According to transition-state theory on PBEsol with r2SCAN+rVV10's prefactor, an individual Mo adatom at the Au(111) B-step with triangular microfacets (remark: the same calculation in r2SCAN+rVV10 missed its lab check on barriers; the adatom is metastable, as it's lower once it enters or rearranges the surface) has a rate per path of hopping along the step's foot (25 °C) of 3500 s⁻¹, a rate per path of hopping along the step's foot (100 °C) of 200000 s⁻¹, a rate per path of hopping along the step's foot (250 °C) of 2e+07 s⁻¹ and a rate per path of hopping along the step's foot (400 °C) of 2.7e+08 s⁻¹.
According to transition-state theory on PBEsol with r2SCAN+rVV10's prefactor, an isolated Ir adatom at an Al-alloyed B-type step edge on Ir(111) (Al in alternate edge sites) (remark: the same calculation in r2SCAN+rVV10 missed its lab check on barriers; the adatom is metastable, as it's lower once it enters or rearranges the surface; the added element's arrangement is assumed) has a rate per path of hopping along the step's foot (25 °C) of 0.0063 s⁻¹, a rate per path of hopping along the step's foot (100 °C) of 4.9 s⁻¹, a rate per path of hopping along the step's foot (250 °C) of 9500 s⁻¹ and a rate per path of hopping along the step's foot (400 °C) of 640000 s⁻¹.
At the transition-state theory on PBEsol level, a single Rh adatom at a B step (with a triangular microfacet), with Ge in every second site of its edge, of Rh(111) (remark: the same calculation in r2SCAN+rVV10 missed its lab check on barriers; the adatom is metastable, as it's lower once it enters or rearranges the surface; the added element's arrangement is assumed) shows a rate per path of hopping along the step's foot (25 °C) of 0.29 s⁻¹, a rate per path of hopping along the step's foot (100 °C) of 110 s⁻¹, a rate per path of hopping along the step's foot (250 °C) of 98000 s⁻¹ and a rate per path of hopping along the step's foot (400 °C) of 4.2e+06 s⁻¹.
At the transition-state theory on PBEsol level, the Cu monomer at an A step (square microfacet) on Pt(111) (remark: the same calculation in r2SCAN+rVV10 missed its lab check on barriers) shows a rate per path of hopping along the step's foot (25 °C) of 66 s⁻¹, a rate per path of hopping along the step's foot (100 °C) of 11000 s⁻¹, a rate per path of hopping along the step's foot (250 °C) of 3.5e+06 s⁻¹ and a rate per path of hopping along the step's foot (400 °C) of 8.6e+07 s⁻¹.
According to transition-state theory on PBEsol, a single Ru adatom at a type-A step edge (square microfacet) of Ru(0001) with every third edge atom replaced by Cu (remark: the same calculation in r2SCAN+rVV10 missed its lab check on barriers; the added element's arrangement is assumed) has a rate per path of hopping along the step's foot (25 °C) of 1.1e-16 s⁻¹, a rate per path of hopping along the step's foot (100 °C) of 6.8e-11 s⁻¹, a rate per path of hopping along the step's foot (250 °C) of 0.00026 s⁻¹ and a rate per path of hopping along the step's foot (400 °C) of 1.2 s⁻¹.
According to transition-state theory on RPBE with r2SCAN+rVV10's prefactor, the Ir monomer at an A step (square microfacet) on Cu(111) (remark: the same calculation in r2SCAN+rVV10 missed its lab check on barriers; the adatom is metastable, as it's lower once it enters or rearranges the surface) has a rate per path of hopping along the step's foot (25 °C) of 440 s⁻¹, a rate per path of hopping along the step's foot (100 °C) of 41000 s⁻¹, a rate per path of hopping along the step's foot (250 °C) of 7.3e+06 s⁻¹ and a rate per path of hopping along the step's foot (400 °C) of 1.3e+08 s⁻¹.
According to transition-state theory on RPBE with r2SCAN+rVV10's prefactor, a single Mo adatom at a close-packed step on Mo(110) with Zn in every other edge site (remark: the same calculation in r2SCAN+rVV10 missed its lab check on barriers; the adatom is metastable, as it's lower once it enters or rearranges the surface; the added element's arrangement is assumed) has a rate per path of hopping along the step's foot (25 °C) of 2.6 s⁻¹, a rate per path of hopping along the step's foot (100 °C) of 630 s⁻¹, a rate per path of hopping along the step's foot (250 °C) of 320000 s⁻¹ and a rate per path of hopping along the step's foot (400 °C) of 1e+07 s⁻¹.
At the transition-state theory on PBEsol with r2SCAN+rVV10's prefactor level, a single Cu adatom at a close-packed step of Al(100) (remark: the same calculation in r2SCAN+rVV10 missed its lab check on barriers) shows a rate per path of hopping along the step's foot (25 °C) of 140 s⁻¹, a rate per path of hopping along the step's foot (100 °C) of 18000 s⁻¹, a rate per path of hopping along the step's foot (250 °C) of 4.8e+06 s⁻¹ and a rate per path of hopping along the step's foot (400 °C) of 1.1e+08 s⁻¹.
At the transition-state theory on r2SCAN+rVV10 with RPBE's prefactor level, the Cu monomer at an A step (square microfacet) on Ni(111) (remark: this method missed its lab check on barriers) shows a rate per path of hopping along the step's foot (25 °C) of 2e+06 s⁻¹, a rate per path of hopping along the step's foot (100 °C) of 3.6e+07 s⁻¹, a rate per path of hopping along the step's foot (250 °C) of 9.8e+08 s⁻¹ and a rate per path of hopping along the step's foot (400 °C) of 6.1e+09 s⁻¹.
According to transition-state theory on r2SCAN+rVV10, a single Ag adatom at a close-packed step of Ag(100) (remark: this method missed its lab check on barriers) has a rate per path of hopping along the step's foot (25 °C) of 1.2e+07 s⁻¹, a rate per path of hopping along the step's foot (100 °C) of 1.4e+08 s⁻¹, a rate per path of hopping along the step's foot (250 °C) of 2.3e+09 s⁻¹ and a rate per path of hopping along the step's foot (400 °C) of 1.1e+10 s⁻¹.
At the transition-state theory on PBEsol with r2SCAN+rVV10's prefactor level, a single Ag adatom at a close-packed step of W(110) (remark: the same calculation in r2SCAN+rVV10 missed its lab check on barriers) shows a rate per path of hopping along the step's foot (25 °C) of 1.1e+08 s⁻¹, a rate per path of hopping along the step's foot (100 °C) of 7.3e+08 s⁻¹, a rate per path of hopping along the step's foot (250 °C) of 6.1e+09 s⁻¹ and a rate per path of hopping along the step's foot (400 °C) of 2e+10 s⁻¹.